Calculated properties

Formula	Space group	Case	Method	Calculated band-gap energy [eV]
SrAl2ZrO6	P4/mmm	at 4 GPa	HSE06@PBE	3.7
monoclinic In5Ga3P3Sb5	Pm	+2.4% biaxial strain parallel to (100), zero out-of-plane strain	r²SCAN+D4	0.0
hexagonal BTaC2	P6_3mc	-	optB88-vdW	0.0
orthorhombic Pb3ZrTi2O9	Cmmm	pressurized to 2.5 GPa	HSE06	3.3